According to HSE06 on r2SCAN geometries, Si_P-doped InAlP2 (P-4m2) at 3.12% site fraction, 6.8×10²⁰ Si/cm³ (ordered alloy, neutral dopants in a periodic supercell, undoped r2SCAN lattice parameters, without SOC) (remark: not checked against measurements) has a magnetic moment per dopant of 1 μB, a magnetic moment on Si of 0.14 μB and a magnetic moment on Si's neighbors of 0.12 μB. According to binary-encounter-Bethe (BEB) theory on Hartree-Fock orbitals with an ωB97M-V threshold, gaseous ZnMe(vinyl) (name: methyl(vinyl)zinc) (remark: not checked against measurements) has a total electron-impact ionization cross section at 10 eV of 0.0879 Å². According to RPBE//r2SCAN+rVV10, the reaction Sn(OCH3)3* + F* + Si(CH3)3(OCH3)(g) → Sn(OCH3)4* + SiF(CH3)3(g) at a top Sn atom (originally bonded to 5 O and 1 F) on fluorinated rutile SnO2(110), with 9.3 F per nm² (1.29 nm² cell) (remark: not checked against measurements; a state may be metastable; sensitive to the slab's thickness) has a reaction energy of the ligand's uptake of 0.04 eV. According to rev-vdW-DF2 on r2SCAN+rVV10 geometries, the reaction Si-O + H2 → Si-H + H-O of one molecule with one Si-O bond in amorphous La2Si2O7 network (lowest value found among bonds of this type) (remark: the same calculation in r2SCAN+rVV10 missed its lab check on reaction energies; a learned potential made the glass; the search is unsure in glasses with a metal) has a reaction energy (from the free gas and the empty glass, negative if favourable) of 0.38 eV. At the DFT-r2SCAN level, an H atom (of a hydroxyl; nearest O at 0.970 and 2.14 Å; its O has Zn at 1.98 Å (which has 4 O), Ga at 2.04 Å (5 O)) at interstitial H (charge -1; as a hydroxyl; nearest metals Zn at 2.4 Å, Zn at 2.4 Å, Zn at 2.5 Å, Ga at 2.6 Å and Zn at 2.8 Å) in non-crystalline Ga-Zn oxide of metal composition Ga:Zn = 1:5 (remark: such values missed their lab check, which had only other elements; a learned potential made the glass; metals trap two of the electrons, and in HSE06 such forms are almost never as stable as charge +1) shows a quadrupole coupling C_Q of ²H of 0.282 MHz and a field-gradient asymmetry η of 0.04. According to harmonic transition-state theory on RPBE//rev-vdW-DF2, RhCl(PF3)2* → Rh(PF3)2* + Cl* on Rh(111) precovered with 5.1 C2H5/nm² (in-plane cell area 1.57 nm²) (remark: the barrier may be too high, as the path starts above the reactants' lowest state; no saddle was found on the path; may be too fast, as any rise to the separated fragments isn't counted) has a log10 of the reaction probability per collision from the gas (300 °C, if the layer doesn't block it) of -18.2. At the RPBE at r2SCAN's lattice level, C_O-N_O in corundum (Al2O3) (charge state 0, C1 symmetry) shows a bond length N-C (at the defect) of 1.558 Å. At the HISS level, Ti_Hf-N_i in m-HfO2 (total spin moment of 1 μB in the -2 charge state and 0 μB in the -3 charge state, with a metastable structure in the -2 charge state) (remark: one charge is never the lowest (negative U); the same atoms are lower as another defect; such values missed their lab check) shows an emission width at 0 K (electron capture at charge -2) of 0.50 eV. At the r2SCAN ΔSCF on r2SCAN+rVV10 geometries level, a C atom (in C10H24N3O3W; bonded to 3 H and N) of the adsorbed product of the step O-W(NtBu)2(NMe2)* + O3 → O-W(NtBu)2(NMeCH2-OOOH)* (earlier: W(NtBu)2(NMe2)2 binds at O-H and loses NMe2 as HNMe2) on OH-terminated α-cristobalite SiO2(101) bearing 4.9 single Si–OH groups per square nanometer (surface concentration Γ = 0.61 nm⁻²) (remark: its lab check passed, but had no case like this; the product may have lower forms) shows a core-level C 1s binding energy (from the vacuum level of the adsorbate-free surface, calibrated to one measured line) of 291.25 eV. At the DD-PBE0 on HSE06 geometries level, a pair made of substitutional Au and an interstitial vanadium atom in diamond cubic Si [Fd-3m] (charge 0, spin 1, about C3v symmetry, nucleus: V with 9 Si at 2.46 to 2.75 Å and 1 Au at 2.58 Å, part of the defect and with the most spin) (remark: transition-metal guests' couplings missed their lab check; the orbital term is left out, and may be large) shows an isotropic ⁵¹V hyperfine coupling a of -90.8 MHz and an axial ⁵¹V hyperfine coupling b (A∥ = a + 2b) of -23.9 MHz. According to r2SCAN with half a core hole, an O atom (of a hydroxyl; neighbours In at 2.19 Å (which has 6 O), In at 2.32 Å (6 O), In at 2.43 Å (7 O); H at 0.976 Å; 0.98 Å from the defect) at interstitial H (charge +1; as a hydroxyl; nearest metals In at 2.4 Å, In at 2.7 Å, In at 2.7 Å, In at 2.8 Å and In at 2.8 Å) in amorphous form of In2O3 (remark: such values missed their lab check; a learned potential made the glass) has a shift of the onset of the O K-edge absorption (relative to the same atom without the defect) of 2.27 eV and a shift of the centroid of the O K-edge absorption (relative to the same atom without the defect) of 1.68 eV. According to LAK on r2SCAN geometries, Hf-doped MgZnO2 (Pmc2₁), 6.25% Hf_Mg, 1.3×10²¹ cm⁻³ (ordered alloy, neutral dopants in a periodic supercell, undoped r2SCAN lattice parameters, without SOC) (remark: not checked against measurements) has a mean energy of the Hf d level in the conduction band (above the valence band edge) of 6.03 eV, a bottom of the Hf d level in the conduction band (above the valence band edge) of 5.68 eV, a top of the Hf d level in the conduction band (above the valence band edge) of 7.34 eV, a filling of the Hf d level in the conduction band of 0.0 % and a share on Hf of the Hf d level in the conduction band of 52 %. At the ωB97X-D3(BJ) level, the product complex of the gas-phase protolysis Sn(N(CH3)2)4 + CH3OH → Sn(N(CH3)2)3(CH3O) + HN(CH3)2 (singlet) shows an entropy at 298 K and 1 bar relative to the separated reactants of -162.2 J/(mol K) and a total Hirshfeld charge on the first reactant's atoms of 0.14 e. At the RPBE at r2SCAN's lattice level, Al_Y-Si_Y in cubic Y2O3 [Ia-3] (charge +1, C1 symmetry, local vibrational mode: the 2nd highest of 5, mainly a stretch of O-Si) (remark: its lab check passed, but had no case like this) shows a harmonic wavenumber of 762 cm-1. At the DFT-PBEsol level, Au migration by the interstitial mechanism in HfSiO4 [I41/amd] (path: the lowest for long-range travel along one line, charge -1) (remark: not checked against measurements) shows a migration barrier of 0.37 eV. At the TASK level, N on O's site near the interface of amorphous HfO2 on amorphous In2O3 (2.3 Å into the amorphous In2O3 from interface 1) (remark: one site in one model; the glass itself may hold the carrier; includes a wider rearrangement of the stack; the same calculation in HSE06 missed its lab check) shows a transition level above valence band of amorphous In2O3 (+5/+4) of 1.08 eV, a transition level above valence band of amorphous In2O3 (+4/+2) of 1.17 eV and a transition level above valence band of amorphous In2O3 (+2/-1) of 1.26 eV. According to HSE06 on r2SCAN geometries, an O atom (bonded to 2 Ga and 1 Zn; 3.97 Å from the defect) at interstitial H (charge -1; as H on metal; nearest metals Zn at 1.7 Å, Ga at 1.7 Å, Zn at 2.5 Å, Zn at 2.9 Å and Zn at 3.1 Å) in amorphous In-Ga-Zn oxide (In:Ga:Zn = 1:3:6) (remark: such values missed their lab check; a learned potential made the glass; usually not the lowest form at this charge) has a quadrupole coupling C_Q of ¹⁷O of 4.44 MHz. According to PBEsol ΔSCF on r2SCAN geometries, C_B-V_B in hexagonal BN (at the measured lattice, charge -2, atom: N with 1 C at 1.28 Å and 1 B at 1.41 Å, 1.3 Å from the defect) (remark: such values missed their lab check) has a core-level N 1s binding-energy shift (relative to the perfect crystal) of -2.86 eV. At the PBEsol on rescaled r2SCAN geometries level, a free-standing wire, 0.45 nm across and running along [100], of Pt2Si [I4/mmm] (4 atoms/cell, cell formula Pt2Si2) (remark: not checked against measurements) shows an excess energy over the bulk crystal (0 K, surplus atoms referred to diamond Si) of 1.327 eV/atom and an excess energy per nominal surface area (0 K, surplus atoms referred to diamond Si) of 1.55 J/m². At the PBEsol (partly with r2SCAN force constants) + T-matrix and Boltzmann transport level, C on Al's site in AlSb [F-43m] (charge -1, no free-carrier scattering) (remark: the same calculation in r2SCAN missed its lab check on dopants that give free carriers; the defect's scattering is probably a little low; from a small supercell, whose images affect the defect strongly) shows a lattice thermal conductivity at 300 K (1e17 defects/cm³) of 40.7 W/(m K), a lattice thermal conductivity at 300 K (1e18 defects/cm³) of 40.5 W/(m K), a lattice thermal conductivity at 300 K (1e19 defects/cm³) of 38.0 W/(m K), a lattice thermal conductivity at 300 K (1e20 defects/cm³) of 25.8 W/(m K) and a lattice thermal conductivity at 300 K (1e21 defects/cm³) of 9.75 W/(m K). According to DFT-HSE06, the Sr_Al defect in cubic AlP (remark: not checked against measurements) has a highest stable charge of 1 e and a lowest stable charge of -1 e. According to HISS, amorphous In-Zn-O (In:Zn = 2:1) containing one interstitial N2 molecule (remark: a learned potential made the glass; not checked against measurements; a lower hop is often missed; one hop doesn't show how mobile it is) has a standard deviation over sites beside voids of the lowest single-hop barrier (charge 0, N2 moves to another place) of 0.60 eV. At the HSE06 on r2SCAN geometries level, an O atom (bonded to 3 Ga; 3.14 Å from the defect) at an O vacancy (charge 0; the missing O was bonded to 2 Ga and 1 Zn; nearest metals Ga at 1.7 Å, Ga at 1.7 Å, Zn at 2.8 Å, Ga at 3.2 Å and Ga at 3.3 Å) in In-Ga-Zn oxide (amorphous, 1:3:2 metal atomic ratio) (remark: such values missed their lab check; a learned potential made the glass) shows a quadrupole coupling C_Q of ¹⁷O of 5.19 MHz. According to DFT-PBEsol, TiO2 in the rutile structure with La on 1 of the Ti sites and Li on 1 of the interstitial sites in 16 formula units (lowest-energy configuration found, relaxed to zero stress, space group P1, parent rutile axes with a ≤ b) (remark: not checked against measurements; the rutile cell is partly reconstructed; the rutile cell can't hold a distortion that may lower it; undoped rutile TiO2 comes out much too soft; includes local shifts around the defects) has a mean polar displacement of Ti along a of 0.030 Å, a mean polar displacement of Ti along b of 0.033 Å and a mean polar displacement of Ti along c of 0.006 Å.